Simulation summary

compound  symmetry  case  theory  remark  result
bare molybdenum (110) substrate  -  band of the rock of CH3 bonded to Si (mixed with the rock of CH3 bonded to Mo and Si; the lower in wavenumber of 2 such; one mode per cell) at the reacting site after the step SiMe3(NMe2) → SiMe3* + NMe2*, slab model with a cell area of 1.1 nm²  rev-vdW-DF2  such values missed their lab check in r2SCAN+rVV10; the product may have lower forms  harmonic wavenumber 711 cm⁻¹
NbN  #187  Ni incorporated on the Nb sublattice (Ni_Nb), element-rich limits at μ_i = μ_i(pure element) or where a vacancy formation energy reaches zero, other compounds neglected  optB86b-vdW on r²SCAN geometries  not checked against measurements  heat of solution of bulk nickel at the Nb-rich limit 3.46 eV; heat of solution of bulk nickel at the N-rich limit 0.79 eV
reaction SiH₃SiH₂SiH₂* → SiH₂SiH₂* + SiH₃* on Mo/Si-terminated tetragonal MoSi₂(110)  -  -  harmonic transition-state theory on rev-vdW-DF2  this method missed its lab check on barriers; a bond is so stretched that an adsorbate may be little more than its pieces  log10 k_f(200 °C) in s⁻¹ 8.3; log10 k_f(300 °C) in s⁻¹ 9.1; log10 k_f(400 °C) in s⁻¹ 9.7
a Ga vacancy near the interface of pseudomorphic Al0.5Ga0.5N on GaN(0001)  -  1.0 Å into the GaN from interface 1, the Ga face, (0001), of GaN against Al0.5Ga0.5N, at a site bonded to 4 N  HSE06  one site in one model  net spin moment of the cell at charge 0 3 μ_B; nearest N–N spacing across the vacancy for q = 0 3.47 angstrom; Hirshfeld spin population of the most spin-polarized atom, N, charge state 0 0.71 μ_B
C₂H₅(a) → C₂H₄(a) + H(a) on RuAl(110)-Al/Ru  -  -  RPBE//rev-vdW-DF2  -  activation barrier relative to the adsorbed reactant 0.11 eV
interstitial Na in amorphous Ta₃₉Al₁₄N₄₇  -  largest interstitial voids as initial sites, relaxed, arithmetic mean over sites  r2SCAN  not checked against measurements; a learned potential made the glass  incorporation energy with respect to bulk Na 0.93 eV
gas-phase dissociative electron attachment e⁻ + ZrCl3(hfac) → ZrCl2(hfac) + Cl⁻  -  hfac: hexafluoroacetylacetonato  r²SCAN-D4//ωB97X-D3(BJ)  not checked against measurements  thermodynamic energy threshold E_thr at 0 K 0.01 eV
isolated Cl adatom on the bare TiC(100) surface  -  -  r²SCAN+rVV10  -  d_min(adatom–Ti) at the saddle point of the lowest-energy hopping path 2.50 angstrom; transition-state height above the clean surface's topmost atom, for the lowest-barrier hop 2.21 angstrom; Bader charge at the transition state of the lowest-barrier hop -0.65 e; abs(m_s) of the adatom from Hirshfeld partitioning, saddle point of the lowest-barrier hop 0.00 μ_B
GaN  -  Ir incorporated on the Ga sublattice (Ir_Ga), charge-state-specific ground-state geometry  HSE06  not checked against measurements  hydrostatic strain-induced shift in formation energy for charge state q = 0 at ΔV/V = -1.5% 87 meV; hydrostatic strain-induced shift in formation energy for charge state q = 0 at ΔV/V = +1.5% -84 meV; E_form(ε_biax = +2%) − E_form(ε_biax = 0), (001) plane, q = 0 -326 meV; ΔE_form (-1% strain, uniaxial stress ∥ [100], q = 0, most stable orientation) 38 meV; ΔE_form (+1% strain, uniaxial stress ∥ [100], q = 0, most stable orientation) -71 meV
the gas-phase insertion Sn(CH3)4 + SiHCl → Sn(SiHClCH3)(CH3)3  -  -  ωB97X-D3(BJ)  -  entropy of reaction at 298 K and 1 bar -147.5 J/(mol K); ΔZPE of reaction 12.2 kJ mol⁻¹
a-In-Zn-O (cation ratio In:Zn = 1:3)  -  O atom (bonded to 1 In and 3 Zn; to 1 In and 2 Zn without the defect; 2.72 Å from the defect) at an O vacancy (charge 0; the missing O was bonded to 4 Zn; nearest metals Zn at 1.2 Å, Zn at 1.5 Å, Zn at 2.6 Å, Zn at 3.0 Å and Zn at 3.0 Å)  r2SCAN  such values missed their lab check; a learned potential made the glass; it may ionize in a larger cell; includes a lasting rearrangement of the glass  C_Q(¹⁷O) 1.80 MHz; asymmetry parameter η of the electric field gradient tensor 0.20
O vacancy with added F near the interface of amorphous Al₂O₃ on β-Ga₂O₃(2̄01)  -  β-Ga₂O₃, 6.0 Å from interface 1  HSE06  one site in one model; shallow levels aren't counted  stable charge across the gap of β-Ga2O3 1 e
Σ3 (55-1)/(117)[1-10] asymmetric tilt grain boundary in fcc Cu  -  tension along z (GB normal) at 0 K, ε_xx = ε_yy = 0, 53-site bicrystal, min. width 2.5 Å, inter-GB distance 13 Å, ENCUT = 450 eV, ε_zz referred to the pure bicrystal length, σ_zz > 0 for tension  RPBE  not fully relaxed  normal stress at 15% strain 8.3 GPa
Dy₂O₃  #206  interstitial Fe (Feᵢ)  DD-RSH-CAM  a lower state may be missing; a charge may not be stable; the carriers may be the host's own; this method missed its lab check  most positive thermodynamically stable charge state 4 e
interstitial O near the interface of amorphous Al2O3 on amorphous SiO2  -  4.7 Å into the amorphous Al2O3 from interface 1, bonded to 2 Al + 1 O at charge +1, bonded to 3 Al at charge -2  r2SCAN  one site in one model; a metastable level in HSE06; includes a wider rearrangement of the stack; not converged with the cell's size; the same calculation in HSE06 missed its lab check  (0/-1) charge transition level above the a-Al₂O₃ VBM 1.23 eV
hexagonal La₂O₃  -  Hf–vacancy defect pair (Hf_La–V_O), charge -2, spin 3/2, on the O site with 4 La at a mean 2.39 Å, about C3v symmetry, nucleus: La with 6 O at 2.39 to 2.97 Å, with the most spin, mean of 3 alike  PBEsol on HSE06 geometries  hardly checked against measurements for such a metal; the ground state is unsure; the orbital term is left out, and may be large; the isotropic part lacks core polarization  isotropic hyperfine constant a_iso of ¹³⁹La 47.4 MHz; ¹³⁹La dipolar hyperfine term A_dip (A∥ = A_iso + 2A_dip) 5.39 MHz
BCl₃ adsorbed on H-terminated Ge(110), with one H on each top Ge atom  -  undissociated, 0.74 molecules/nm²  HSE06-D3//r²SCAN+rVV10  not checked against measurements  E_ads (negative for stable adsorption) -0.37 eV
a-In-Zn-O (cation ratio In:Zn = 1:2)  -  O atom (bonded to 2 In and 2 Zn; 3.98 Å from the defect) at interstitial H (charge -1; as a hydroxyl; nearest metals Zn at 2.3 Å, Zn at 2.5 Å, In at 2.6 Å, In at 2.6 Å and In at 2.8 Å)  r2SCAN  such values missed their lab check; a learned potential made the glass; it may ionize in a larger cell; metals trap two of the electrons, and in HSE06 such forms are almost never as stable as charge +1; includes a lasting rearrangement of the glass; the sign means little, as η is near 1  C_Q(¹⁷O) -1.37 MHz; asymmetry parameter η of the electric field gradient tensor 0.98
monoclinic HfO₂  #14  La–Zr defect pair (La_Hf–Zr_Hf), charge +1, spin 1, about C1 symmetry, nucleus: O with 1 O at 2.10 Å and 4 Hf at 2.20 to 2.45 Å, 4.9 Å from the atom with the most spin  HSE06  -  Fermi contact hyperfine coupling a_iso of ¹⁷O -37.4 MHz; ¹⁷O dipolar hyperfine coupling T (A∥ = a_iso + 2T) -36.2 MHz; quadrupolar coupling constant χ of oxygen-17 -7.07 MHz; η_Q 0.06; site spin magnetisation (Voronoi-cell integration) 0.444 electrons; PAW-sphere s spin population of the atom 0.012 electrons
adsorbed TiI₄ on the silicon-terminated (111) surface of C54-phase TiSi₂ already bearing 5.9 iodine adatoms per square nanometer  -  periodic surface cell of 1.36 square nanometres  r²SCAN+rVV10//rev-vdW-DF2  the same calculation in rev-vdW-DF2 missed its lab check on clean surfaces; the layer has a lower arrangement that the search missed  adsorption energy (negative values indicate binding) -0.61 eV
atomic Cu on a single PtS₂ sheet (1T polytype, isolated adatom)  -  -  r²SCAN+rVV10  this method missed its lab check on metal adatoms; may depend on the cell and k-mesh  adatom adsorption energy E_ads (gas-phase atom as zero, negative if bound) -2.256 eV
RhCl(PF₃)₂ adsorbed on NH-precovered Rh(211) with 7.9 NH per nm²  -  periodic surface cell of 1.78 square nanometres  rev-vdW-DF2  this method missed its lab check on clean surfaces; an adsorbed state may be short-lived; it may split as it lands  adsorption energy (negative values indicate binding) -2.48 eV
h-BN  -  vacancy–H defect pair (V_B–Hᵢ), at the measured lattice, charge -2, atom: B with 4 N at 1.53 to 1.64 Å, 3.0 Å from the defect  r²SCAN ΔSCF  such values missed their lab check, which had only other elements  B 1s core-electron binding energy shift (ΔCEBE) relative to the pristine lattice -1.66 eV; initial-state B 1s binding-energy shift with respect to the pristine crystal -1.59 eV; core-hole screening component of the boron 1s XPS chemical shift vs. the defect-free crystal -0.07 eV
Zr  P63/mmc  Au migration by the vacancy mechanism, on Zr's site, paired with a vacancy of Zr  PBEsol on r²SCAN geometries  not checked against measurements  migration energy in the (001) plane 0.93 eV; upper-bound activation energy for migration in three dimensions 1.03 eV; energy of the highest solute–vacancy exchange transition state above the lowest-energy solute–vacancy pair 0.93 eV; E_b(solute–vacancy), with E_b > 0 for attraction 0.11 eV